compound  system  functional  ²⁷Al quadrupolar coupling constant [MHz]  ∫(ρ↑ − ρ↓) dV over the atom's Voronoi cell [electrons]
AlN (aluminum nitride)  S_N-Zr_Al associate, charge +1, spin 1/2, about Cs symmetry, nucleus: Al with 3 N at 1.85 to 1.86 Å and 1 S at 2.20 Å, 3.83 Å from the atom with the most spin  DD-PBE0 on HSE06 geometries  11.6  0.017